Calculated properties

compound, symmetry, theory, remark, result
NbMoRhIr, No. 47, r2SCAN, -, mean Bader charge (Nb) 1.28 e; mean Bader charge (Mo) 0.60 e; mean Bader charge (Rh) -0.72 e; mean Bader charge (Ir) -1.16 e
CsCuCdO2, No. 13, r2SCAN, -, mean Bader basin volume (Cs) 34.8 Å³; mean Bader basin volume (Cu) 16.0 Å³; mean Bader basin volume (Cd) 16.7 Å³; mean Bader basin volume (O) 15.7 Å³
Ca3La3Ge4, Amm2, r2SCAN, -, states at the Fermi level 0.39 per eV per atom
SrMg22Zn6, Fm-3m, r2SCAN, -, formation energy -0.01 eV/atom
KCrV2O7, No. 13, r²SCAN+U shifted to the HSE06 gap, -, onset of direct absorption at 1 per μm 3.39 eV; calculated onset above band gap 0.29 eV; onset of direct absorption at 10 per μm 3.51 eV; direct absorption at 589 nm 0.00 per μm; efficiency of an ideal solar cell 0.5 μm thick by direct absorption 1.7 %
RuRh6Pt5, No. 71, r2SCAN, -, mean Bader charge (Ru) 0.37 e; mean Bader charge (Rh) 0.14 e; mean Bader charge (Pt) -0.24 e
Sm2NiMnO6, No. 14, r²SCAN+U, -, elastic constant (C44) 109 GPa; elastic constant (C55) 90.3 GPa; elastic constant (C66) 96.3 GPa; elastic constant (C15) 0.7 GPa; elastic constant (C25) -8.2 GPa; elastic constant (C35) 9.6 GPa
NdMoO4Cl, No. 55, r²SCAN shifted to the HSE06 gap, 4f levels left out, onset of direct absorption at 1 per μm 4.49 eV; calculated onset above band gap 0.69 eV; onset of direct absorption at 10 per μm 5.20 eV; direct absorption at 589 nm 0.00 per μm; efficiency of an ideal solar cell 0.5 μm thick by direct absorption 0.0 %
Mg8CuAu2, No. 12, r2SCAN, -, width of hyperbolic range 0.00 eV; mean interband ε2 from 800 to 2500 nm 44
Tl2AgIn3F12, No. 166, r2SCAN, -, calculated band gap 3.77 eV
SrCu2O3, No. 65, r2SCAN, -, shear modulus 52.3 GPa; Young's modulus 135 GPa; Poisson ratio 0.29; density 5.51 g/cm³; hydrostatic bulk modulus 89.5 GPa; universal anisotropy index 3.3
ordered Hg0.5Zn0.5Te, No. 31, HSE06, -, calculated band gap 0.94 eV
Rh3SbTe, No. 26, r2SCAN, -, reflectance (450 nm) 52 %; reflectance (550 nm) 56 %; reflectance (633 nm) 55 %; reflectance (650 nm) 55 %
BaSrAg2Se2F2, No. 99, r2SCAN, -, field gradient Vzz (Ag) 1.43 ×10²¹ V/m²; field gradient's asymmetry (Ag) 0.80; field gradient Vzz (Ba) 1.29 ×10²¹ V/m²; field gradient's asymmetry (Ba) 0.00; quadrupole coupling size (Ba) 7.34 MHz; highest NQR line (Ba) 3.67 MHz
CaCu2Si, No. 160, r2SCAN, -, colour CIELAB (L*) 77; colour CIELAB (a*) 1; colour CIELAB (b*) 16; colour CIELAB (C*) 16
NiIr2Cu, No. 119, r2SCAN, -, volume 12.7 Å³/atom